| compound | symmetry | system | functional | remark | ionization energy [eV] |
|---|---|---|---|---|---|
| CBiO3 | R-3m | sheet, 2 layers | HISS | - | 6.04 |
| monoclinic V2O5 | C2/m, No. 12 | nanosheet, layer number N = 1 | r2SCAN+D3(BJ) | - | 9.08 |
| In4P3Sb | - | thin (11-20)-oriented layer, slab thickness ca. 11 Å, Miller indices {110} referred to the underlying cubic lattice | DFT (r2SCAN) | - | 5.04 |
| Li2EuGeS4 | I-42m | (100) surface, 16.2 Å film | HISS | - | 6.56 |
| RuSe2 | C2/m | sheet, 1 layer | r2SCAN+D3(BJ) | - | 5.38 |
| monoclinic MnTe2S6 | C2/m, No. 12 | nanosheet, layer number N = 1 | DFT-LDA | - | 5.83 |
| SiP2 | - | Ge incorporated on the P sublattice (Ge_P) (site 2 of 4) in a sheet, 1 of 32 replaced | DFT (r2SCAN) | - | 5.66 |
| trigonal SrZnBiH (11-20) surface | P3m1, No. 156 | 6.7 Å thick film | hybrid DFT (HSE06) | - | 4.52 |
| orthorhombic RbKC2 (010) surface | Pnma, No. 62 | 11.4 Å thick film | r2SCAN+D3(BJ)-ATM | - | 3.70 |
| CaTi2WO8 | C2/m | (100) surface, 3.5 Å film | HISS | - | 6.32 |
| monoclinic Ta2SnO6 (110) surface | C2/m, No. 12 | 10.6 Å thick film | DFT (PBEsol) | - | 7.11 |
| baddeleyite-type TaNO (100) surface | - | 4.9 Å thick film | WC | - | 6.46 |
| rhombohedral KScSe2 (11-20) surface | R-3m, No. 166 | 3.9 Å thick film | r2SCAN+rVV10 | - | 5.40 |
| monoclinic YS2 (001) surface | P21/c, No. 14 | 15.4 Å thick film | hybrid DFT (HSE06) | - | 5.65 |
| Mo2SSe2Te | C2/m | sheet, 1 layer | HSE06+D3 | doubtful | 5.29 |
| monoclinic Fe2Nb2O7 (010) surface | C2/m, No. 12 | 8.1 Å thick film | hybrid DFT (HSE06) | doubtful: this k-mesh is coarse for a metal | 6.26 |
| monoclinic Mg2C3 (010) surface | C2/m, No. 12 | 14.0 Å thick film | N12 | - | 3.90 |
| BaNiAuP | P4/nmm | (101) surface, 3.7 Å film | r2SCAN+SOC | - | 4.36 |
| Rb2PBr5 | - | (100) film, about 12 Å thick (on the ordered crystal's own axes) | HLE17 | - | 7.34 |
| MgZnO2 | I41/amd | (001) surface, 10.6 Å film | HSEsol | - | 5.55 |
| monoclinic Tl5BiTe4 (010) surface | C2/m, No. 12 | 9.0 Å thick film | DFT-LDA | - | 4.54 |
| trigonal PtSnMoS6 | P312, No. 149 | nanosheet, 3 layers thick | DFT (r2SCAN) | doubtful: the cells may differ in a second way, such as a distortion that only some of them made, so their differences needn't come from the stated change | 5.90 |
| trigonal BeCdSSe (11-20) surface | P3m1, No. 156 | 17.1 Å thick film | mTASK | - | 5.21 |
| monoclinic InGa3Se3S | Pm, No. 6 | nanosheet, 2 layers thick | SCAN+rVV10 | doubtful | 5.70 |
| InAl3P2As2 | R3m | (11-20) surface, 8.0 Å film | rev-vdW-DF2 | - | 5.49 |
| monoclinic Hf2S3Se | P21/m, No. 11 | nanosheet, 2 layers thick | r2SCAN+D3(BJ) | - | 6.31 |
| tetragonal NaAgC2 (110) surface | P4/mmm, No. 123 | 7.9 Å thick film | hybrid DFT (HSE06) | - | 6.17 |
| monoclinic Bi5SbSe3Te6 | Cm, No. 8 | nanosheet, layer number N = 1 | r2SCAN+D3(BJ) | doubtful | 5.64 |
| cubic Fr2TlRhF6 (110) surface | Fm-3m, No. 225 | 6.5 Å thick film | r2SCAN+SOC | - | 4.90 |
| Hf2PtS3Se3 | - | neutral S vacancy defect (Vac_S) (site 1 of 3) in a sheet, 27-atom supercell | hybrid DFT (HSE06) | - | 6.20 |
| Mo4Te5Se2S | - | nanosheet | WC | doubtful | 5.01 |
| orthorhombic BaS3 (100) surface | Aea2, No. 41 | 13.7 Å thick film | DFT (r2SCAN) | - | 4.49 |